Calculated properties

We ran HSE06-D3(BJ)//r2SCAN+rVV10 on the reaction Si-H* + MoCl5 → Si-MoCl4* + HCl on Si(100)-(2×1):H with one H per dimer atom (surface cell area 1.18 nm²) (remark: r2SCAN+rVV10 missed its lab check on barriers) and found that its activation barrier (from the adsorbed state) is 0.67 eV and its transition-state energy (relative to the separated reactants) is -0.33 eV. When the reaction O-Hf(MeCp)2(OMe)* + H2O → O-Hf(MeCp)(OH)(OMe)* + MeCpH (co-reactant's ligand exchange; following O-H* + Hf(MeCp)2Me(OMe) → O-Hf(MeCp)2(OMe)* + CH4; the grafted Hf is bonded to one O of the surface) on α-cristobalite SiO₂(101) with 4.9 single Si-OH groups per nm² (1.63 nm² supercell) is calculated with HSE06-D3(BJ)//r2SCAN+rVV10 (remark: r2SCAN+rVV10 missed its lab check on barriers; a higher saddle may lie on the way), the activation barrier (from the adsorbed state) is 1.31 eV, the transition-state energy (relative to the separated reactants) is 0.56 eV, the reverse barrier (from the adsorbed products) is 0.93 eV and the overall barrier (largest rise from any state to a later one, desorption included) is 1.31 eV.